Simulation summary

| Compound | Space group | Case | Method | Remark | Result |
|---|---|---|---|---|---|
| Ge3N8Si3 | Cc | bismuth-for-germanium substitution (Bi_Ge) (site 3 of 3), 1 in every 6 substituted | DFT (PBEsol) | doubtful: the moment doesn't fit the electron count, so bands are partly filled on this k-mesh | net spin magnetization integrated over the cell 0.500 Bohr magnetons; maximum local spin moment 0.084 Bohr magnetons |
| Al3B2GaN6 | Cm | neutral native aluminum interstitial (Al_i), calculated in a cell of 36 atoms | DFT (PBE) | - | net spin magnetization integrated over the cell 1 Bohr magnetons; maximum local spin moment 0.183 Bohr magnetons |
| PtS2 | - | aluminum-for-platinum substitution (Al_Pt) in a sheet, 14.3% Al doping | DFT (PBEsol) | doubtful | net spin magnetization integrated over the cell 0.289 Bohr magnetons; maximum local spin moment 0.017 Bohr magnetons |
| theta-Al2O3 | - | neutral vacancy on the aluminum sublattice (V_Al) (4-fold site), calculated in a cell of 30 atoms | DFT (r2SCAN) | - | net spin magnetization integrated over the cell 3 Bohr magnetons; maximum local spin moment 0.714 Bohr magnetons |
| AlGaInP3 | P3m1 | germanium-for-indium substitution (Ge_In), 1 in every 4 substituted | r2SCAN+D3(BJ) | doubtful | net spin magnetization integrated over the cell 0.494 Bohr magnetons; maximum local spin moment 0.050 Bohr magnetons |
| GeN4Si2 | Cc | neutral vacancy on the nitrogen sublattice (V_N) (site 3 of 4), calculated in a cell of 28 atoms | DFT (PBEsol) | - | net spin magnetization integrated over the cell 1 Bohr magnetons; maximum local spin moment 0.196 Bohr magnetons |
| Ga2SSe | R3m | cadmium-for-gallium substitution (Cd_Ga) (next to 1 Ga and 3 S), 12.5% Cd doping | PBE+D3(BJ) | doubtful | net spin magnetization integrated over the cell 0.338 Bohr magnetons; maximum local spin moment 0.042 Bohr magnetons |
| ZnZrO3 | R3c | neutral Zr vacancy, 40-atom cell | DFT (LDA) | - | net spin magnetization integrated over the cell 0.000 Bohr magnetons; maximum local spin moment 0.000 Bohr magnetons |
| Sb2SnTe4 | - | iron-for-tin substitution (Fe_Sn) in a sheet, 1 in every 4 substituted | r2SCAN+rVV10 | - | net spin magnetization integrated over the cell 4 Bohr magnetons; maximum local spin moment 3.290 Bohr magnetons |
| GaLaO4Sr | I4mm | lead-for-gallium substitution (Pb_Ga), 1 in every 5 substituted | PBEsol+D3 | - | net spin magnetization integrated over the cell 1 Bohr magnetons; maximum local spin moment 0.231 Bohr magnetons |
| CuIInP | I212121 | nickel-for-copper substitution (Ni_Cu), 1 in every 8 substituted | DFT (LDA) | doubtful | net spin magnetization integrated over the cell 0.260 Bohr magnetons; maximum local spin moment 0.126 Bohr magnetons |
| ilmenite NaNbO3 | - | neutral vacancy on the niobium sublattice (V_Nb), calculated in a cell of 40 atoms | DFT (PBEsol) | - | net spin magnetization integrated over the cell 5 Bohr magnetons; maximum local spin moment 0.810 Bohr magnetons |
| GeN8Si5 | Pm | neutral vacancy on the nitrogen sublattice (V_N) (site 7 of 8), calculated in a cell of 28 atoms | DFT (LDA) | doubtful | net spin magnetization integrated over the cell 0.458 Bohr magnetons; maximum local spin moment 0.178 Bohr magnetons |
| MoSe2 | - | phosphorus-for-selenium substitution (P_Se) in a sheet, 4.17% P doping | DFT (PBEsol) | doubtful | net spin magnetization integrated over the cell 0.919 Bohr magnetons |
| orthorhombic MgSiN2 | Pna21 | Au substituting for Mg, 1 in 8 | DFT (PBE) | doubtful | net spin magnetization integrated over the cell 0.182 Bohr magnetons; maximum local spin moment 0.057 Bohr magnetons |
| Al4Se3S | P3m1 | Cd substituting for Al (site 4 of 4), 1 in 16 | r2SCAN+D3(BJ) | - | net spin magnetization integrated over the cell 1 Bohr magnetons; maximum local spin moment 0.063 Bohr magnetons |
| Ge3Si11 | Imm2 | B substituting for Si (site 4 of 11), 9.09% B | DFT (PBE) | doubtful | net spin magnetization integrated over the cell 0.020 Bohr magnetons; maximum local spin moment 0.003 Bohr magnetons |
| rock-salt CdS | Fm-3m | Ag substituting for Cd, 1 in 16 | DFT (PBE) | doubtful | net spin magnetization integrated over the cell 0.009 Bohr magnetons; maximum local spin moment 0.001 Bohr magnetons |
| GeMg2N4Si | P21 | neutral vacancy on the magnesium sublattice (V_Mg) (site 1 of 2), calculated in a cell of 32 atoms | DFT (LDA) | - | net spin magnetization integrated over the cell 2 Bohr magnetons; maximum local spin moment 0.278 Bohr magnetons |
| HfTiS4 | P-3m1 | Nb substituting for Ti, 1 in 4 | r2SCAN+D3(BJ) | doubtful: the moment doesn't fit the electron count, so bands are partly filled on this k-mesh | net spin magnetization integrated over the cell 0.502 Bohr magnetons; maximum local spin moment 0.241 Bohr magnetons |
| O4SiTi | C2 | fluorine-for-oxygen substitution (F_O) (site 4 of 5), 4.17% F doping | DFT (PBE) | - | net spin magnetization integrated over the cell 1 Bohr magnetons; maximum local spin moment 0.115 Bohr magnetons |
| Mg2O3Zn | P-6m2 | copper-for-magnesium substitution (Cu_Mg) (site 3 of 3), 1 in every 16 substituted | AM05 | - | net spin magnetization integrated over the cell 1 Bohr magnetons; maximum local spin moment 0.567 Bohr magnetons |
| InKTe2 | I4/mcm | neutral antisite potassium on the indium sublattice (K_In), calculated in a cell of 32 atoms | DFT (r2SCAN) | - | net spin magnetization integrated over the cell 1.997 Bohr magnetons; maximum local spin moment 0.176 Bohr magnetons |
| GeSi | P-3m1 | arsenic-for-germanium substitution (As_Ge) (site 2 of 3), 1 in every 24 substituted | HSEsol | doubtful | net spin magnetization integrated over the cell 0.000 Bohr magnetons; maximum local spin moment 0.000 Bohr magnetons |
| Al4P3Sb | R3m | germanium-for-phosphorus substitution (Ge_P) (site 1 of 3), 1 in every 12 substituted | DFT (PBEsol) | doubtful: the moment doesn't fit the electron count, so bands are partly filled on this k-mesh | net spin magnetization integrated over the cell 0.553 Bohr magnetons; maximum local spin moment 0.052 Bohr magnetons |
| HfO8Sn3 | P2/m | nitrogen-for-oxygen substitution (N_O) (site 3 of 4), 6.25% N doping | DFT (PBE) | - | net spin magnetization integrated over the cell 1 Bohr magnetons; maximum local spin moment 0.713 Bohr magnetons |
| AlAs2Ga4P3 | Cm | neutral vacancy on the phosphorus sublattice (V_P) (next to 2 Al and 2 Ga), calculated in a cell of 30 atoms | DFT (LDA) | doubtful | net spin magnetization integrated over the cell 0.405 Bohr magnetons; maximum local spin moment 0.154 Bohr magnetons |
| Lu4P2S3 | P-6m2 | Si substituting for P (site 2 of 2), 1 in 6 | DFT (LDA) | doubtful | net spin magnetization integrated over the cell 0.406 Bohr magnetons; maximum local spin moment 0.055 Bohr magnetons |
| GeMgO4Zn | Imma | neutral vacancy on the magnesium sublattice (V_Mg), calculated in a cell of 28 atoms | RPBE | - | net spin magnetization integrated over the cell 1.999 Bohr magnetons; maximum local spin moment 0.394 Bohr magnetons |
| hexagonal graphite (C) | - | neutral lattice vacancy (V_C) (site 1 of 2), calculated in a cell of 36 atoms | vdW-DF-cx | doubtful: the moment doesn't fit the electron count, so bands are partly filled on this k-mesh | net spin magnetization integrated over the cell 0.613 Bohr magnetons; maximum local spin moment 0.185 Bohr magnetons |
| Na4O3Sn | P1 | neutral vacancy on the sodium sublattice (V_Na) (site 4 of 4), calculated in a cell of 32 atoms | PBE+D3(BJ) | doubtful: the moment doesn't fit the electron count, so bands are partly filled on this k-mesh | net spin magnetization integrated over the cell 0.767 Bohr magnetons; maximum local spin moment 0.044 Bohr magnetons |
| Ge3N4 | I-43d | neutral vacancy on the germanium sublattice (V_Ge), calculated in a cell of 28 atoms | mBJ | - | net spin magnetization integrated over the cell 4 Bohr magnetons; maximum local spin moment 0.590 Bohr magnetons |